Simulation summary

* SnSi2O6 in C2, #5, neutral Vac(Sn), vs. pure elements, 36 atoms/cell: MACE-MPA-0 (machine-learned potential) formation energy 11.5 eV
* NbMoS2Se2 in P-6m2, #187, neutral Vac(Mo), vs. pure elements, 24 atoms/cell: optB88-vdW (remark: doubtful: it includes the strain energy of another functional's geometry) formation energy 4.6 eV
* Sn3Si5 in P-43m, #215, neutral Vac(Si) (next to 4 Si), supercell size: 32 atoms, chemical potential limit: Sn-rich: PBE formation energy 3.7 eV
* NbSi2 (niobium disilicide) in P3212, #153, neutral Vac(Nb), supercell size: 27 atoms, chemical potential limit: Si-rich: PBEsol (remark: doubtful: it includes the strain energy of another functional's geometry) formation energy 2.2 eV
* Ge2Si in P3m1, #156, neutral Vac(Ge) (site 7 of 8), supercell size: 48 atoms, chemical potential limit: Ge-rich: LDA (remark: doubtful: it includes the strain energy of another functional's geometry) formation energy 2.3 eV
* Ga2Al2PAs3 in P3m1, #156, neutral As(Al) (next to 1 As and 3 P), vs. pure elements, 32 atoms/cell: PBE formation energy 2.2 eV
* FeSi-type osmium monosilicide in P213, #198, neutral Vac(Os), supercell size: 32 atoms, chemical potential limit: Os-rich: SevenNet-l3i5 (machine-learned potential) formation energy 0.4 eV
* SrBaNb2O6 in Fm-3m, #225, neutral Vac(Nb), vs. pure elements, 30 atoms/cell: SevenNet-l3i5 (machine-learned potential) (remark: doubtful) formation energy 2.5 eV
* Ge3N4 (germanium nitride) in P31c, #159, neutral Vac(N) (site 4 of 4), supercell size: 28 atoms, chemical potential limit: Ge-rich: PBE (remark: doubtful: it includes the strain energy of another functional's geometry) formation energy 2.5 eV
* NbMoAl10 in R-3, neutral Mo-on-Al antisite (next to 9 Al and 3 Nb), 48-atom cell, from the pure elements: MACE-MPA-0 (machine-learned potential) formation energy 0.2 eV
* HfRh3 in Pm-3m, neutral Hf-on-Rh antisite, 32-atom cell, Hf-rich: r2SCAN+SOC (remark: doubtful: it includes the strain energy of another functional's geometry) formation energy -1.1 eV
* Cd2ZnS2Se in P3m1, neutral Se vacancy (site 2 of 2), 36-atom cell, from the pure elements: PET-OMat-S (machine-learned potential) formation energy 2.1 eV
* MgCuO2 in I41/amd, #141, neutral Vac(Cu), vs. pure elements, 32 atoms/cell: PET-MAD-S 1.6 (machine-learned potential) formation energy 1.1 eV
* Al2AsSb in R3m, #160, neutral Li(i), vs. pure elements, 28 atoms/cell: SevenNet-l3i5+D3(BJ) (machine-learned potential) formation energy -0.2 eV
* beta-Si3N4 in P63/m, neutral Si vacancy, 28-atom cell, N-rich: PBEsol formation energy 9.0 eV
* Sn3SiO8 in R-3, neutral H interstitial, 24-atom cell, from the pure elements: PBE (remark: doubtful: it includes the strain energy of another functional's geometry) formation energy 1.0 eV
* GeSi2N4 in Imma, #74, neutral Vac(Si) (6-fold site), vs. pure elements, 28 atoms/cell: PBEsol formation energy 9.2 eV
* ZnAl2 in P-3m1, #164, neutral C(i), supercell size: 24 atoms, chemical potential limit: Zn-rich: PBEsol (remark: doubtful) formation energy 1.4 eV
* ZrNbF6 in Fm-3m, neutral Nb vacancy, 32-atom cell, from the pure elements: PBE formation energy -2.4 eV
* ZrAs in Fm-3m, neutral O interstitial, 32-atom cell, Zr-rich: LDA (remark: doubtful: it includes the strain energy of another functional's geometry) formation energy -2.7 eV
* Ge3Si3N8 in Imm2, #44, neutral Vac(N) (site 3 of 4), vs. pure elements, 28 atoms/cell: LDA (remark: doubtful: it includes the strain energy of another functional's geometry) formation energy 4.6 eV
* NbW2GeSi5 in Cm, #8, neutral Vac(Si) (site 5 of 5), vs. pure elements, 27 atoms/cell: PBE (remark: doubtful: it includes the strain energy of another functional's geometry) formation energy 2.9 eV
* ζ′-Au5Sn, neutral Sn(Au) (next to 9 Au and 3 Sn), supercell size: 24 atoms, chemical potential limit: Au-rich: PBEsol (remark: doubtful) formation energy 0.8 eV
* In4Te2SeS in P3m1, #156, neutral Vac(S), vs. pure elements, 32 atoms/cell: PBE+D3(BJ) (remark: doubtful) formation energy 2.6 eV
* Cr3Si-type Nb3Sb, neutral Vac(Sb), supercell size: 32 atoms, chemical potential limit: Nb-rich: PBEsol formation energy 4.3 eV
* SrAg4AsSb in R3m, neutral Ag-on-As antisite, 28-atom cell, from the pure elements: PBEsol formation energy 1.2 eV
* InGaAlP3 in P3m1, #156, neutral Vac(In), vs. pure elements, 24 atoms/cell: PBEsol (remark: doubtful) formation energy 3.6 eV
* InCl (indium(I) chloride) in Cmcm, #63, neutral H(i), supercell size: 24 atoms, chemical potential limit: In-rich: PBE (remark: doubtful: it includes the strain energy of another functional's geometry) formation energy 1.6 eV
* kesterite-type copper zinc silicon selenide, neutral Zn(Si), vs. pure elements, 32 atoms/cell: PBEsol formation energy 0.3 eV
* LaYTa2O8 in C2, #5, neutral Y(Ta) (site 1 of 2), vs. pure elements, 24 atoms/cell: RPBE (remark: doubtful: it includes the strain energy of another functional's geometry) formation energy 4.1 eV
* Hg6SSe2Te3 in P3m1, #156, neutral Vac(Se) (site 1 of 2), vs. pure elements, 36 atoms/cell: SevenNet-0 (machine-learned potential) formation energy 1.1 eV
* WTaS4 in P-6m2, #187, neutral Vac(Ta), vs. pure elements, 24 atoms/cell: rev-vdW-DF2 formation energy 5.3 eV